Computed values

silicon (100)-(2×1) with a single hydrogen on each dimer atom, etch step (*Si)SiF3 + HF(g) + NH3(g) → *SiH + NH3(g) + SiF4(g) (HF breaking the last Si-Si back bond, with NH3 as the proton's relay; once the site has reacted with 2 HF), periodic surface cell, 1.18 nm² in area by RPBE//r2SCAN+rVV10 (remark: r2SCAN+rVV10 missed its lab check on barriers; a higher saddle may lie on the way) → reaction barrier with respect to the adsorbed reactant 0.90 eV
β-Si3N4(0001) surface terminated with 6.0 NH2 and 6.0 NH per nm², band of the antisymmetric Si-C stretch of CH3 bonded to Si (mixed with the rock of CH3 bonded to Si; 2 modes per cell) at the reacting site after the step N-H* + SiMe3Cl → N-SiMe3* + HCl, computational cell 1.5 nm² in area by GGA-PBEsol (remark: the product may have lower forms) → bond length averaged over the stretching bonds 1.878 angstrom
vanadium nitride (VN) (P-6m2), Ir in solid solution, Δμi ≤ 0 and vacancy E_f ≥ 0 as the only bounds on the rich limits, no limits from other compounds by PBEsol on r2SCAN geometries (remark: the same calculation in r2SCAN missed its lab check) → activation energy for V-vacancy-mediated diffusion at equilibrium under V-rich conditions, referenced to the most stable site 7.19 eV, activation energy for V-vacancy-mediated diffusion at equilibrium under N-rich conditions, referenced to the most stable site 4.43 eV
the gas-phase dissociative ionization e⁻ + MnCp(CO)2(NCMe) → MnCp(CO)2 + MeCN⁺ + 2 e⁻, NCMe: acetonitrile by ωB97M-V//ωB97X-D3(BJ) (remark: not checked against measurements; the double hybrid and the other functionals disagree; a ground state's spin is unsure) → thermochemical threshold Eth(0 K) 12.91 eV
A-lanthanum oxide, pair made of O-site N and O-site N, charge +1, spin 1/2, on the O site with 6 La at a mean 2.73 Å and the O site with 4 La at a mean 2.39 Å, about Cs symmetry, nucleus: O with 4 La at 2.36 to 2.46 Å, 4.8 Å from the atom with the most spin by DD-PBE0 on HSE06 geometries (remark: this charge is never the stable one) → isotropic hyperfine parameter a for ¹⁷O -3.19 MHz, anisotropic ¹⁷O hyperfine coupling constant b (A∥ = a + 2b) -0.84 MHz, CQ(¹⁷O) -0.47 MHz, ∫(ρ↑ − ρ↓) dV over the atom's Voronoi cell 0.005 electrons
Ge(100)-(2×1):H,SH in which every dimer carries one SH and one H and every SH sits on the same side of the row, etch step (*Ge)2(*GeH)Ge(SH) + HF(g) + H2O(g) → (*Ge)2GeF(SH) + *GeH2 + H2O(g) (HF breaking the Ge-Ge dimer bond, with H2O as the proton's relay), initial-state site: d(Ge–S) = 2.26 Å, d(Ge–Ge) = 2.45, 2.46, 2.50 Å, cell area 1.28 nm² by r2SCAN+rVV10 → change in zero-point energy from the adsorbed state to the transition state -0.06 eV, change in zero-point energy from the separated reactants to the transition state 0.12 eV, zero-point-energy correction to the reactant co-adsorption energy before reaction 0.17 eV, zero-point energy correction to the reaction energy, from separated reactants to separated products 0.02 eV
Si-substituted GaAlAs2 (P-4m2, 6.25% of the As sublattice, dopant concentration 1.4×10²¹ cm⁻³), ordered alloy, neutral dopants in a periodic supercell, undoped r2SCAN lattice parameters by r²SCAN (remark: the same calculation in HSE06 missed its lab check) → spin-orbit correction to the optical mass of the rigid-band host at equal hole concentration 19 %
zinc-blende gallium phosphide, Ga-site Mo, global-minimum configuration found for each charge state by DD-r2SCAN (remark: not checked against measurements) → isotropic elastic dipole in charge state +1 with the Fermi level at the VBM (positive for lattice expansion) 2.6 eV
gaseous Ni(Me-amd)Cl, Me-amd: N,N'-dimethylacetamidinate by PBE0-D3(BJ)//ωB97X-D3(BJ) (remark: the singlet is spin-contaminated, so the true gap may be twice this) → singlet–triplet energy difference (singlet minus triplet) 36.0 kJ mol⁻¹
α-cristobalite SiO2(101) with 4.9 single silanols per nm², band of the O-H stretch of hydrogen-bonded OH bonded to Si (one mode per cell) at the reacting site after the step O-SiMe3* + InMe3 → O-InMe2* + SiMe4 (earlier: SiMe3(NMe2) binds at O-H and loses NMe2 as HNMe2), 1.6 nm² cell by GGA-PBEsol (remark: not checked against measurements; another conformer than in r2SCAN+rVV10; the product may have lower forms; rough, from few k-points) → in-plane infrared intensity Ix + Iy per cell 1500 km/mol
gas-phase ion-pair formation e⁻ + ScH(tBu)2 → ScH(tBu)⁺ + tBu⁻ + e⁻ by ωB97M-V//ωB97X-D3(BJ) (remark: not checked against measurements) → thermochemical threshold Eth(0 K) 8.30 eV
hydroxylated α-Al2O3(0001) with a bridging OH density of 15.3 nm⁻², band of the rock of CH3 bonded to N (mixed with the antisymmetric deformation of CH3 bonded to N; the highest in wavenumber of 3 such; one mode per cell) at the reacting site before the step O-H* + O-SiMe2(NMe2)* → (O)2SiMe2* + HNMe2 (earlier: SiMe2(NMe2)2 binds at O-H and loses NMe2 as HNMe2), computational cell 1.4 nm² in area by GGA-PBEsol (remark: not checked against measurements; rough, from few k-points) → in-plane infrared intensity Ix + Iy per cell 47 km/mol
hexagonal boron nitride, pair made of a B vacancy and B-site C, at the measured lattice, charge 0, spin 1, about Cs symmetry, nucleus: B with 3 N at 1.40 to 1.45 Å, 1.4 Å from the atom with the most spin by HSE (remark: not fully relaxed; in a test radical the isotropic part was over 25% off the all-electron value) → a_iso(¹¹B) -4.37 MHz, b(¹¹B) (A∥ = a + 2b) 3.50 MHz
antimony telluride (Sb2Te3), knocked-on tellurium atom, tetradymite, 3 Sb neighbours, 140 atoms, 0 K, r2SCAN+rVV10 lattice, kick direction [0.93 -1 0.07 0.06], 19° off the nearest bond, impact parameter 1.0 Å at the Sb atom 2.8 Å downstream, one simulation after a 18.8 eV kick by RPBE on r2SCAN geometries (remark: not checked against measurements) → E_stored (relaxed defect configuration) 3.30 eV
amorphous In-Ga-Zn-O (In:Ga:Zn = 3:1:2), In atom (neighbours O at 2.08, 2.13, 2.21, 2.30 and 2.30 Å; H at 2.09 Å; nearest metal Zn at 3.16 Å; 2.07 Å from the defect) at an O vacancy holding two H (charge 0; as two H on metals; the missing O was bonded to 4 In; nearest metals In at 2.1 Å, In at 2.2 Å, In at 2.5 Å, In at 2.5 Å and Ga at 3.6 Å) by r2SCAN ΔSCF (remark: not checked against measurements; a learned potential made the glass) → In 3d XPS binding energy shift vs. the mean over In atoms in the defect-free film 0.42 eV
amorphous CaMgSi2O6, reaction Mg-O + NH3 → Mg-NH2 + H-O of one molecule with one Mg-O bond, at the bond with the lowest transition state found by PBE0-D3(BJ) on r2SCAN+rVV10 geometries (remark: barely checked against measurements; a learned potential made the glass; probably about 0.2 eV too low, to judge by coupled cluster on molecules; the search is unsure in glasses with a metal; not counting bonds whose product is barely a minimum) → ΔE‡ relative to the molecule's lowest minimum beside the bond 1.32 eV